Formula & Space group & System & Method & Remark & Result \\
\hline
gas-phase dissociation WCl5(OtBu) → WCl5 + OtBu & - & - & PBE0-D3(BJ)//ωB97X-D3(BJ) & not checked against measurements & dissociation energy at 0 K 2.94 eV \\
gaseous ReMe4 & - & name: tetramethylrhenium & G0W0@ωB97X-D3(BJ)//ωB97X-D3(BJ) & not checked against measurements & binding energy of the occupied level numbered 1 from the HOMO, degenerate sets counted once 6.1 eV; binding energy of the occupied level numbered 2 from the HOMO, degenerate sets counted once 6.7 eV; binding energy of the occupied level numbered 3 from the HOMO, degenerate sets counted once 7.4 eV; binding energy of the occupied level numbered 4 from the HOMO, degenerate sets counted once 10.2 eV; binding energy of the occupied level numbered 5 from the HOMO, degenerate sets counted once 10.5 eV; binding energy of the occupied level numbered 6 from the HOMO, degenerate sets counted once 10.6 eV \\
SiH$_{3}$N(CH$_{3}$)$_{2}$ + Si$_{2}$Cl$_{6}$ → SiH$_{3}$SiCl$_{3}$ + SiCl$_{3}$N(CH$_{3}$)$_{2}$ (silylation, gas phase) & - & - & transition-state theory with Eckart tunneling on r²SCAN-D4//ωB97X-D3(BJ) & not checked against measurements & log10(k$_{∞}$/cm³ molecule⁻¹ s⁻¹) at 100 °C -34.0; log10(k$_{∞}$/cm³ molecule⁻¹ s⁻¹) at 200 °C -30.3; log10(k$_{∞}$/cm³ molecule⁻¹ s⁻¹) at 300 °C -27.9; log10(k$_{∞}$/cm³ molecule⁻¹ s⁻¹) at 400 °C -26.1 \\
GaSb:C (F-43m, [C] = 1.1×10²¹ cm⁻³, 6.25% of the Sb sublattice) & - & periodic doping, neutral charge state, lattice vectors held at pristine r2SCAN+rVV10 values, SOC off & HSE06 on r²SCAN geometries & this method missed its lab check & increase in the optical absorption threshold energy 0.147 eV; optical effective mass of the valence-band holes 0.365 m0; bare plasma energy 2.04 eV \\
BN & P6$_{3}$mc & wurtzite, uniaxial tension along [2-1-10], all other stress components relaxed & HSE06 on r²SCAN geometries & the same calculation in r2SCAN missed its lab check; in r2SCAN an instability sets in before the peak & ideal tensile strength (ITS) estimate at the critical strain from r2SCAN 100.7 GPa \\
a-InGaZnO (In:Ga:Zn = 3:2:1) & - & O atom (bonded to 1 In and 2 Ga; 2.81 Å from the defect) at an O vacancy with one H 2.8 Å away (charge -1; as H on metal; the missing O was bonded to 4 In; the metals nearest to the vacant site are In at 1.7 Å, In at 2.0 Å, In at 2.2 Å, In at 2.4 Å and Ga at 3.4 Å) & LAK on r²SCAN geometries & such values missed their lab check; a learned potential made the glass; it may ionize in a larger cell; metals trap two of the electrons, and in HSE06 such forms are almost never as stable as charge +1 & C_Q (e²qQ/h) of ¹⁷O 4.56 MHz \\
amorphous In-Zn oxide (In:Zn = 1:2) & - & O atom (bonded to 1 In and 3 Zn; 2.64 Å from the defect) at an O vacancy with one H 2.9 Å away (charge -1; as H on metal; the missing O was bonded to 1 In and 3 Zn; the metals nearest to the vacant site are Zn at 1.5 Å, Zn at 1.6 Å, Zn at 1.9 Å, In at 2.7 Å and In at 2.9 Å) & r2SCAN & not checked against measurements; a learned potential made the glass; metals trap two of the electrons, and in HSE06 such forms are almost never as stable as charge +1; without the cell's charged background, about 0.2 eV higher per unit of positive charge; with the core hole its sign may differ & initial-state chemical shift of the O 1s binding energy from its mean in the defect-free film 0.17 eV; initial-state contribution to the O 1s binding energy shift, referenced to the same atom with no defect present 0.07 eV \\
zircon-type HfSiO$_{4}$ & - & $\mathrm{Si_{Hf}}$–$\mathrm{V_{O}}$ pair, charge -1, spin 1/2, about C1 symmetry, nucleus: O with 2 Si at 1.67 to 1.76 Å and 1 Hf at 2.23 Å, 1.76 Å from the atom with the most spin & HSE06 & - & ¹⁷O A-tensor eigenvalue of smallest magnitude -8.72 MHz; principal component of A(¹⁷O) with the second-largest magnitude -8.86 MHz; largest-magnitude principal value of the ¹⁷O hyperfine tensor -23.8 MHz; A$_{iso}$^core(¹⁷O) 3.52 MHz \\
monoclinic ZrO$_{2}$ & - & $\mathrm{Os_{Zr}}$, spin-1/2 center with charge -3 and roughly C1 symmetry & r²SCAN on HSE06 geometries & this charge is never the stable one & combined contribution of all oxygen atoms to the net spin magnetisation 0.17 electrons; combined contribution of all osmium atoms to the net spin magnetisation 0.88 electrons; combined contribution of all zirconium atoms to the net spin magnetisation -0.05 electrons \\
fluorinated w-ZnO(10-10), 11.9 F nm⁻² & - & surface O atom (bonded to 3 Zn; 2.7 Å below the adsorbate-free surface's top heavy atom) beside intact adsorbed hexafluoroacetylacetone (enol), adsorption density 0.75 nm⁻² & PBEsol ΔSCF on r²SCAN+rVV10 geometries & its lab check passed, but had no case like this; the surface is metastable, as it has a lower form; at best metastable, as a reacted form is lower; a bond of the surface opens & O 1s BE (vs. E$_{vac}$ of the adsorbate-free surface, one-point calibration to experiment) 536.60 eV; O 1s chemical shift referenced to the substrate's own O 1s line -0.59 eV \\
gaseous HfH(vinyl)3 & - & name: hydridotrivinylhafnium & binary-encounter-Bethe (BEB) theory on G0W0 levels//ωB97X-D3(BJ) & not checked against measurements & maximum total electron-impact ionization cross section 21.7 Å²; electron energy at the ionization cross section maximum 68 eV \\
4H-SiC & P63mc & Mg on Si's site next to Ti on Si's site, 4H polytype, charge 0, C1 symmetry, atom: the defect's Mg, with 4 C as neighbours & r2SCAN & the ground state's spin is unsure & Einstein frequency along the stiffest axis (all other atoms fixed) 395 cm^-1; Einstein wavenumber along the intermediate principal axis (all other atoms fixed) 338 cm^-1; Einstein wavenumber along the softest principal axis (all other atoms fixed) 312 cm^-1 \\